rutile MgF2 (P42/mnm), interstitial Ag / r²SCAN with HSE06 band edges (remark: a lower state may be missing; an unsure finite-size correction; the guest may have taken a host atom's site) / ZPL energy for electron capture by the +2 charge state: 7.16 eV / Franck–Condon relaxation energy on electron trapping by the +2 charge state: 1.87 eV / mean energy of the phonons coupled to electron capture by a center of charge +2: 58 meV / lower-bound Huang-Rhys factor for capture of an electron by the defect with charge +2: 32.2 / classical NMP barrier (e⁻ capture, initial charge state +2): 3.76 eV / emission bandwidth at 300 K for electron capture by a center of charge +2: 0.86 eV
HfSiO4 (I41/amd), Er on Si's site / DD-RSH-CAM (remark: this method missed its lab check on levels) / ZPL energy for electron capture by the 0 charge state: 6.25 eV / Franck–Condon relaxation energy on electron trapping by the 0 charge state: 1.84 eV / mean energy of the phonons coupled to electron capture by a center of charge 0: 86 meV / classical NMP barrier (e⁻ capture, initial charge state 0): 2.65 eV / emission peak energy for radiative electron capture in charge state 0: 4.41 eV / emission bandwidth at 300 K for electron capture by a center of charge 0: 0.97 eV
GeSi3 (P-4m2), Ag(Ge) center, alloy with an ordered atomic arrangement / DD-RSH-CAM (remark: this method missed its lab check on levels) / ZPL energy for electron capture by the +1 charge state: 0.57 eV / Franck–Condon relaxation energy on electron trapping by the +1 charge state: 0.11 eV / mean energy of the phonons coupled to electron capture by a center of charge +1: 29 meV / lower-bound Huang-Rhys factor for capture of an electron by the defect with charge +1: 3.7 / classical NMP barrier (e⁻ capture, initial charge state +1): 0.49 eV / emission peak energy for radiative electron capture in charge state +1: 0.46 eV
MgZn7Se8 (F-43m), Cr(Zn) center, ordered compound, not a random alloy, Wyckoff site 4b, 4 × Se at d_avg = 2.47 Å / r²SCAN with HSE06 band edges (remark: this method missed its lab check on levels) / ZPL energy for electron capture by the +1 charge state: 1.65 eV / Franck–Condon relaxation energy on electron trapping by the +1 charge state: 0.26 eV / mean energy of the phonons coupled to electron capture by a center of charge +1: 23 meV / lower-bound Huang-Rhys factor for capture of an electron by the defect with charge +1: 11.0 / classical NMP barrier (e⁻ capture, initial charge state +1): 1.88 eV / emission bandwidth at 300 K for electron capture by a center of charge +1: 0.28 eV
FeSi-type ruthenium monosilicide, Ag(i) center / r²SCAN with HSE06 band edges (remark: an unsure finite-size correction; a lower state may be missing; this method missed its lab check on levels) / ZPL (h⁺ capture at q = -1): 0.50 eV
zircon (ZrSiO4), Cu(Zr) center / r²SCAN with HSE06 band edges (remark: this method missed its lab check on levels) / ZPL energy for electron capture by the -1 charge state: 4.34 eV / Franck–Condon relaxation energy on electron trapping by the -1 charge state: 0.93 eV / mean energy of the phonons coupled to electron capture by a center of charge -1: 71 meV / lower-bound Huang-Rhys factor for capture of an electron by the defect with charge -1: 13.0 / classical NMP barrier (e⁻ capture, initial charge state -1): 3.16 eV / emission bandwidth at 300 K for electron capture by a center of charge -1: 0.64 eV
rhombohedral BaTiO3 (R3m), interstitial Ta / HSE06 (remark: a lower state may be missing; an unsure finite-size correction; the guest may have taken a host atom's site; this method missed its lab check on levels) / ZPL energy for electron capture by the +5 charge state: 2.53 eV / Franck–Condon relaxation energy on electron trapping by the +5 charge state: 1.56 eV / mean energy of the phonons coupled to electron capture by a center of charge +5: 46 meV / classical NMP barrier (e⁻ capture, initial charge state +5): 0.15 eV / emission peak energy for radiative electron capture in charge state +5: 0.97 eV / emission bandwidth at 300 K for electron capture by a center of charge +5: 0.75 eV
MgZn3Se4 (P-43m), Pd(i) center, alloy with an ordered atomic arrangement / DD-RSH-CAM (remark: a lower state may be missing; this method missed its lab check on levels) / ZPL energy for electron capture by the +1 charge state: 2.06 eV / Franck–Condon relaxation energy on electron trapping by the +1 charge state: 0.70 eV / emission peak energy for radiative electron capture in charge state +1: 1.37 eV / emission bandwidth at 300 K for electron capture by a center of charge +1: 0.45 eV
MgZnSe2 (P-4m2), Pd on Mg's site, an ordered alloy / r²SCAN+rVV10 with HSE06 band edges / ZPL (h⁺ capture at q = -1): 1.73 eV / d_FC (hole capture, initial charge state -1): 0.26 eV / mean phonon energy E_ph for capture of a hole by the -1 charge state: 24 meV / lower-bound Huang-Rhys factor for capture of a hole by the defect with charge -1: 10.9 / classical hole capture barrier (q = -1): 2.04 eV / PL band width W(300 K) for hole capture by the -1 state: 0.29 eV
Zn2SnO4 (P4122), interstitial Ti / DD-RSH-CAM (remark: a lower state may be missing; the guest may have taken a host atom's site; this method missed its lab check on levels) / ZPL (h⁺ capture at q = +3): 3.06 eV / d_FC (hole capture, initial charge state +3): 1.17 eV / mean phonon energy E_ph for capture of a hole by the +3 charge state: 72 meV / lower-bound Huang-Rhys factor for capture of a hole by the defect with charge +3: 16.2 / classical hole capture barrier (q = +3): 0.77 eV / free-to-bound emission peak (radiative hole capture, initial q = +3): 1.90 eV
Ga7AlAs8 (F-43m), W on Al's site, an ordered alloy / HSE06 / ZPL (h⁺ capture at q = 0): 0.96 eV / d_FC (hole capture, initial charge state 0): 0.08 eV / free-to-bound emission peak (radiative hole capture, initial q = 0): 0.88 eV / PL band width W(300 K) for hole capture by the 0 state: 0.15 eV
B3 aluminium antimonide, Ir(Al) center / HSE06 / ZPL (h⁺ capture at q = -1): 0.92 eV / d_FC (hole capture, initial charge state -1): 0.15 eV / mean phonon energy E_ph for capture of a hole by the -1 charge state: 28 meV / lower-bound Huang-Rhys factor for capture of a hole by the defect with charge -1: 5.5 / classical hole capture barrier (q = -1): 0.99 eV / free-to-bound emission peak (radiative hole capture, initial q = -1): 0.77 eV